{"formula": "β-Si3N4(0001) with 6.0 NH2 and 6.0 NH per nm²", "case": "band of the antisymmetric N-H stretch of weakly hydrogen-bonded NH2 bonded to Si (the lower in wavenumber of 2 such; 2 modes per cell) at the reacting site after the step N-H* + HfI4 → N-HfI3* + HI, 1.5 nm² cell", "xc": "r2SCAN+rVV10", "remark": "such values missed their lab check in r2SCAN+rVV10; the product may have lower forms", "intensity-weighted band centre (harmonic) [cm⁻¹]": 3570, "harmonic frequency ω of the deuterated analog (D for H) [cm⁻¹]": 2627}
{"formula": "bare Ru(0001) surface", "case": "band of the symmetric W-F stretch of F bonded to Ru and W (one mode per cell) at the reacting site before the step WF4* → WF3* + F* (earlier: WF6 dissociates at its bond to F, then the fragment gives F to the face), 1.0 nm² cell", "xc": "GGA-PBEsol", "remark": "such values missed their lab check in r2SCAN+rVV10", "harmonic vibrational frequency [cm⁻¹]": 541}
{"formula": "CuAu-I ordered GaInAs2", "case": "Si_In–V_In complex, In and Ga in alternate (001) planes (the real alloy is mostly random), charge -2, Cs symmetry, local vibrational mode: the 3rd highest of 3", "xc": "r²SCAN", "harmonic frequency [cm⁻¹]": 335, "ω_harm (64-site cell, 1 k-point) [cm⁻¹]": 334, "ω_harm (defect ²⁸Si → ³⁰Si) [cm⁻¹]": 326}
{"formula": "Q³ α-cristobalite SiO2(101) surface (4.9 SiOH nm⁻²)", "case": "band of the bend of OH bonded to Si (mixed with the Si-O stretch of OH bonded to Si; motion of the slab's own bonds; the lower in wavenumber of 2 such; one mode per cell) at the reacting site before the step O-MoCl4* + BEt3 → O-MoEtCl3* + BEt2Cl (earlier: MoCl5 binds at O-H and loses Cl as HCl), 1.6 nm² cell", "xc": "rev-vdW-DF2", "remark": "such values missed their lab check in r2SCAN+rVV10", "harmonic vibrational frequency [cm⁻¹]": 874}
{"formula": "HfO2(-111) (monoclinic, hydroxylated, terminal OH 2.3/nm², bridging OH 2.3/nm²)", "case": "loss peak (mostly the O-H stretch of hydrogen-bonded OH bonded to two Hf; the lower in wavenumber of 2 such) in the infrared difference spectrum (after less before, reacting groups only, field normal to the surface, 20 cm-1 line width) of the step O-H* + O-MoO2Cl* → (O)2MoO2* + HCl (earlier: MoO2Cl2 binds at O-H and loses Cl as HCl), 1.3 nm² cell", "xc": "r2SCAN+rVV10", "remark": "such values missed their lab check in r2SCAN+rVV10; other bonds also changed, which the equation doesn't show; the product may have lower forms", "harmonic vibrational frequency [cm⁻¹]": 3250}
{"formula": "GaAs(110) surface with each top-layer Ga capped by one OH and each top-layer As by one H", "case": "band of the Ga-O stretch of OH bonded to Ga (4 modes per cell) at the reacting site after the step O-H* + MoO2Cl2 → O-MoO2Cl* + HCl, 1.4 nm² cell", "xc": "rev-vdW-DF2", "remark": "the product may have lower forms", "intensity-weighted band centre (harmonic) [cm⁻¹]": 600}
{"formula": "bare Ir(111) surface", "case": "band of the C-H stretch of CH3 bonded to N (the higher in wavenumber of 2 such; 2 modes per cell) at the reacting site after the step SiMe3* → SiMe2* + Me* (earlier: SiMe3(NMe2) dissociates at its bond to NMe2), 1.0 nm² cell", "xc": "rev-vdW-DF2", "remark": "such values missed their lab check in r2SCAN+rVV10; the product may have lower forms", "intensity-weighted band centre (harmonic) [cm⁻¹]": 2925}
{"formula": "Si(110) covered with hydrogen except at the reacting site", "case": "band of the Si-H stretch of SiH2 bonded to C and Ge (2 modes per cell) at the reacting site after the step SiH3CH3(g) → SiH2CH3* + H* (at two bonded surface atoms (bare Ge and bare Ge)), 1.3 nm² cell", "xc": "rev-vdW-DF2", "remark": "the product may have lower forms", "intensity-weighted band centre (harmonic) [cm⁻¹]": 2141}
{"formula": "bare Mo(110)", "case": "band of the symmetric C-H stretch of CH3 bonded to N (one mode per cell) at the reacting site after the step NMe2* → MeN=CH2* + H* (earlier: NMe2 is adsorbed alone), 1.1 nm² cell", "xc": "GGA-PBEsol", "remark": "such values missed their lab check in r2SCAN+rVV10; the product may have lower forms", "harmonic vibrational frequency [cm⁻¹]": 2907}
{"formula": "4H-SiC", "sg": "P63mc", "case": "Al on Si's site next to interstitial C, 4H polytype, charge +3, Cs symmetry, local vibrational mode: the 5th highest of 7 found about its light atoms, in a phonon gap", "xc": "r²SCAN", "remark": "its lab check passed, but had no case like this; further local modes may be missing", "harmonic frequency [cm⁻¹]": 670, "harmonic LVM frequency (defect carbon as ¹³C instead of ¹²C) [cm⁻¹]": 667, "harmonic vibrational frequency with carbon-13 substituted for carbon-12 at a neighbouring site 2.12 Å from the defect's aluminum atom [cm⁻¹]": 663}
{"formula": "hydroxylated α-Al2O3(0001) with a bridging OH density of 15.3 nm⁻²", "case": "band of the rock of CH3 bonded to Al (mixed with the bend of OH bonded to two Al; antisymmetric Al-C stretch of CH3 bonded to Al; the 3rd highest in wavenumber of 3 such; 7 modes per cell) at the reacting site after the step O-SiMe3* + Al2Me6 → O-Al2Me5* + SiMe4 (earlier: SiMe3(NMe2) binds at O-H and loses NMe2 as HNMe2), 1.4 nm² cell", "xc": "r2SCAN+rVV10", "remark": "such values missed their lab check in r2SCAN+rVV10; the product may have lower forms; less sure, as it couples to atoms that were held", "intensity-weighted band centre (harmonic) [cm⁻¹]": 634, "harmonic frequency ω of the deuterated analog (D for H) [cm⁻¹]": 505}
{"formula": "H-passivated Si0.5Ge0.5(100)-2×1 surface with one H atom per dimer atom", "case": "band of the symmetric C-H stretch of CH3 bonded to C (3 modes per cell) at the reacting site after the step Si-H* + Hf(NEtMe)4 → Si-Hf(NEtMe)3* + HNEtMe, 1.2 nm² cell", "xc": "r2SCAN+rVV10", "remark": "one random arrangement of the alloy; the product may have lower forms", "intensity-weighted band centre (harmonic) [cm⁻¹]": 3014, "Morse-estimated fundamental ν_01 [cm⁻¹]": 2885, "harmonic frequency ω of the deuterated analog (D for H) [cm⁻¹]": 2165}
{"formula": "bare Al(111) surface", "case": "band of the torsion of CH3 bonded to N (one mode per cell) at the reacting site after the step SiMe3* → SiMe2* + Me* (earlier: SiMe3(NMe2) dissociates at its bond to NMe2), 1.1 nm² cell", "xc": "r2SCAN+rVV10", "remark": "such values missed their lab check in r2SCAN+rVV10; the product may have lower forms", "harmonic vibrational frequency [cm⁻¹]": 310}
{"formula": "2H-MoS2", "sg": "P63/mmc, hexagonal", "case": "O_S–Ti_Mo complex, 2H polytype, at the measured lattice, charge -2, Cs symmetry, local vibrational mode: the 2nd highest of 3", "xc": "HSE06", "remark": "may lie within the host's longitudinal optical band", "harmonic frequency [cm⁻¹]": 503}